First-principles data

With perturbation theory (r2SCAN), we obtain for rhombohedral Bi2Te3 (R-3m) (temperature: 600, bands: hse06, carriers: holes, doping: 19) an ε∞ (AMSET input) of 24.1.